[r2SCAN on PBEsol geometries] Ta (Im-3m), substitutional Re on the Ta site at the 1/2⟨111⟩ screw dislocation, Burgers vector b = 1/2⟨111⟩, ξ = ⟨111⟩, linear defect density of 1 per 8.5 Å (remark: this method missed its lab check; only the best place tried, as it's hardly bound or is repelled): binding energy to the dislocation (positive = attractive) = -0.03 eV
[dielectric-dependent r2SCAN hybrid on r2SCAN geometries] SiC (P63mc), Ni_Si at the Si core of the vacancy-type Frank partial dislocation, 4H polytype, b = 1/4[0001], ξ along ⟨11-20⟩, faulted (0001) plane, lowest-energy core among those searched, 12.3 Å line length per defect (remark: the same calculation in r2SCAN missed its lab check in Si; the clean core has a lower form, which was corrected for): E_b to the dislocation (q = -1, E_b > 0 attractive) = 2.26 eV
[r2SCAN] AlSb (F-43m), Ga_Al substitutional defect at a 90° Shockley partial with Al core, Burgers vector 1/6⟨112⟩, line along ⟨110⟩, glide plane (111), core structure: glide set, with the double-period reconstruction, one defect per 17.5 Å of line (remark: this method missed its lab check in Si): E_b to the dislocation (q = 0, E_b > 0 attractive) = 0.23 eV
[HSE06 on r2SCAN geometries] GaAs (F-43m), Si on As's site at the As core of the Lomer edge dislocation, Burgers vector 1/2⟨110⟩, line along ⟨110⟩, glide plane (001), core structure: 5/7 ring, one defect per 16.0 Å of line (remark: the same calculation in r2SCAN missed its lab check in Si; includes the potential of a charged line, which depends on the cell; the crystal between the cell's cores is strongly sheared): segregation energy to the dislocation with E_F at VBM + 0.28 eV, sign chosen so that positive means attraction = 0.83 eV, segregation energy to the dislocation with E_F at VBM + 0.69 eV, sign chosen so that positive means attraction = 0.83 eV
[r2SCAN] Ge (Fd-3m), substitutional Sb on the Ge site at the 90° Shockley partial dislocation, Burgers vector 1/6⟨112⟩, line along ⟨110⟩, glide plane (111), core structure: glide set, with the single-period reconstruction, one defect per 16.1 Å of line (remark: this method missed its lab check in Si): segregation energy to the dislocation with E_F at VBM + 0.02 eV, sign chosen so that positive means attraction = 0.22 eV, segregation energy to the dislocation with E_F at VBM + 0.25 eV, sign chosen so that positive means attraction = 0.56 eV
[HSE06 on r2SCAN geometries] AlAs (F-43m), As-core 90° Shockley partial with As on the Al site,, Burgers vector 1/6⟨112⟩, line along ⟨110⟩, glide plane (111), core structure: glide set, with the double-period reconstruction, one defect per 16.1 Å of line (remark: the same calculation in r2SCAN missed its lab check in Si): segregation energy to the dislocation with E_F at VBM + 0.77 eV, sign chosen so that positive means attraction = 0.66 eV, segregation energy to the dislocation with E_F at VBM + 1.45 eV, sign chosen so that positive means attraction = 1.72 eV
[HSE06 on r2SCAN geometries] GaSb (F-43m), Te_Sb substitutional defect at a 90° Shockley partial with Sb core, Burgers vector 1/6⟨112⟩, line along ⟨110⟩, glide plane (111), core structure: glide set, with the double-period reconstruction, one defect per 17.3 Å of line (remark: the same calculation in r2SCAN missed its lab check in Si; includes the potential of a charged line, which depends on the cell; an electronic state is unsure): segregation energy to the dislocation with E_F at VBM + 0.1 eV, sign chosen so that positive means attraction = -0.06 eV, segregation energy to the dislocation with E_F at VBM + 0.58 eV, sign chosen so that positive means attraction = 1.03 eV
[HSE06 on r2SCAN geometries] Si (Fd-3m), substitutional Nb on the Si site at the 90° Shockley partial dislocation, Burgers vector 1/6⟨112⟩, line along ⟨110⟩, glide plane (111), core structure: glide set, with the single-period reconstruction, one defect per 15.4 Å of line (remark: the same calculation in r2SCAN missed its lab check): segregation energy to the dislocation with E_F at VBM + 0.1 eV, sign chosen so that positive means attraction = 1.81 eV, segregation energy to the dislocation with E_F at VBM + 0.98 eV, sign chosen so that positive means attraction = 1.94 eV